Computed values

- CuNi₂Zn₃ [P4/mmm], +2% biaxial strain in the (110) plane, other dimensions held: PBEsol mean distance to the nearest neighbour 2.513 Å, shortest distance from Cu to its first shell of neighbours 2.600 Å, longest distance from Cu to its first shell of neighbours 2.699 Å